A Zn atom (neighbours O at 1.91, 2.06 and 2.18 Å; H at 1.66 Å; nearest metal Zn at 2.74 Å; 1.61 Å from the defect) at an O vacancy holding one H (charge +1; as H on metal; the missing O was bonded to 2 Ga and 2 Zn; nearest metals Zn at 1.6 Å, Zn at 2.2 Å, Ga at 2.3 Å, Ga at 2.6 Å and Ga at 3.5 Å) in amorphous InGaZnO4 cooled from the melt at 3 K/ps was studied in LAK on r²SCAN geometries (remark: such values missed their lab check; a learned potential made the glass), where its ⁶⁷Zn NMR quadrupolar coupling parameter C_Q equals -29.4 MHz and its η_Q equals 0.69.